First-principles data

wurtzite AlN, point defect Mo_{Al}, charge state +3, free-carrier scattering neglected, defect concentration 1 × 10²⁰ cm⁻³, directionally averaged by r²SCAN + T-matrix and Boltzmann transport (remark: this method missed its lab check on dopants that give free carriers; the defect's scattering is probably a little low) => reduction of the lattice thermal conductivity at 300 K 65 %, added thermal resistivity at 300 K 5.4 m K/kW
zinc-blende AlAs in F-43m, O on As's site, charge +1, O relaxed off the site, no free-carrier scattering, 1e20 defects/cm³ by PBEsol (partly with r²SCAN force constants) + T-matrix and Boltzmann transport (remark: the same calculation in r2SCAN missed its lab check on dopants that give free carriers; the defect's scattering is probably a little low) => reduction of the lattice thermal conductivity at 300 K 63 %, added thermal resistivity at 300 K 24 m K/kW
3C-SiC, point defect Co_{Si}, q = +1, defect density 1×10²⁰ cm⁻³, without phonon-carrier scattering by HSE06 (partly with r²SCAN force constants) + T-matrix and Boltzmann transport (remark: the same calculation in r2SCAN missed its lab check on dopants that give free carriers; the defect's scattering is probably a little low; may not be converged in the phonon mesh; from a small supercell, whose images affect the defect strongly) => reduction of the lattice thermal conductivity at 300 K 47 %, added thermal resistivity at 300 K 1.7 m K/kW
bromellite (BeO), point defect Si_{Be}, charge state 0, defect concentration 1×10²⁰ cm⁻³, orientational average by PBEsol (partly with r²SCAN force constants) + T-matrix and Boltzmann transport (remark: the same calculation in r2SCAN missed its lab check; rough, as a distortion around the defect is nearly unstable) => reduction of the lattice thermal conductivity at 300 K 67 %, added thermal resistivity at 300 K 5.5 m K/kW
cubic BN, point defect As_{N}, q = +2, defect density 1×10²⁰ cm⁻³, without phonon-carrier scattering by r²SCAN + T-matrix and Boltzmann transport (remark: this method missed its lab check on dopants that give free carriers; the defect's scattering is probably a little low; rough, as its electronic state depends on the k-points; the force constants are rough) => reduction of the lattice thermal conductivity at 300 K 72 %, added thermal resistivity at 300 K 3.2 m K/kW
zinc-blende GaSb, point defect Ge_{Ga}, q = +1, defect density 1×10²⁰ cm⁻³, without phonon-carrier scattering by r²SCAN + T-matrix and Boltzmann transport (remark: this method missed its lab check on dopants that give free carriers; the defect's scattering is probably a little low; the change in the bonds probably reaches beyond the atoms calculated) => reduction of the lattice thermal conductivity at 300 K 5.4 %, added thermal resistivity at 300 K 1.6 m K/kW
beta-Si3N4 in P63/m, #176, point defect Mg_{i}, charge state +2, free-carrier scattering neglected, defect concentration 1 × 10²⁰ cm⁻³, directionally averaged by r²SCAN + T-matrix and Boltzmann transport (remark: this method missed its lab check on dopants that give free carriers; the defect's scattering is probably a little low; this method makes the pure crystal's conductivity far too high; a defect's relative effect may be much too large; rough, as an atom is too loosely held to be harmonic) => reduction of the lattice thermal conductivity at 300 K 29 %
zinc-blende GaP in F-43m, vacancy on Ga's site, charge -3, no free-carrier scattering, 1e20 defects/cm³ by HSE06 (partly with r²SCAN force constants) + T-matrix and Boltzmann transport (remark: the same calculation in r2SCAN missed its lab check on dopants that give free carriers; the defect's scattering is probably a little low; the change in the bonds probably reaches beyond the atoms calculated; from a small supercell, whose images affect the defect strongly; a lower structure may have been missed; this charge state may not be the stable one) => reduction of the lattice thermal conductivity at 300 K 71 %, added thermal resistivity at 300 K 22 m K/kW
wurtzite InN in P63mc, As on In's site, charge +2, no free-carrier scattering, 1e20 defects/cm³, averaged over directions by HSE06 (partly with r²SCAN force constants) + T-matrix and Boltzmann transport (remark: the same calculation in r2SCAN missed its lab check on dopants that give free carriers; the defect's scattering is probably a little low) => reduction of the lattice thermal conductivity at 300 K 48 %, added thermal resistivity at 300 K 6.9 m K/kW
zinc-blende ZnSe in F-43m, #216, point defect Mg_{Zn}, uncharged defects, concentration 1×10^20 cm^-3 by PBEsol (partly with r²SCAN force constants) + T-matrix and Boltzmann transport (remark: the same calculation in r2SCAN missed its lab check) => reduction of the lattice thermal conductivity at 300 K 8.4 %, added thermal resistivity at 300 K 5.0 m K/kW
indium arsenide, substitutional Er on the In site, neutral defects at 1e20 cm⁻³ by PBEsol (partly with r²SCAN force constants) + T-matrix and Boltzmann transport (remark: the same calculation in r2SCAN missed its lab check; the host's gap nearly or wholly closes in this functional) => reduction of the lattice thermal conductivity at 300 K 46 %, added thermal resistivity at 300 K 41 m K/kW
diamond cubic Si, point defect Ru_{Si}, uncharged defects, concentration 1×10^20 cm^-3 by PBEsol (partly with r²SCAN force constants) + T-matrix and Boltzmann transport (remark: the same calculation in r2SCAN missed its lab check; from a small supercell, whose images affect the defect strongly) => reduction of the lattice thermal conductivity at 300 K 49 %, added thermal resistivity at 300 K 7.4 m K/kW